First-principles data

tetragonal ordered CdTe0.5S0.5 (I-42d, No. 122)
functional: r2SCAN+rVV10 and r2SCAN
elastic modulus c11: 63.0 GPa
elastic modulus c12: 46.0 GPa
elastic modulus c13: 46.6 GPa
elastic modulus c33: 63.0 GPa
elastic modulus c44: 22.5 GPa
elastic modulus c66: 20.7 GPa

K4CdV5O15Cl (P4)
functional: DFT (r2SCAN)
elastic modulus c16: 2.5 GPa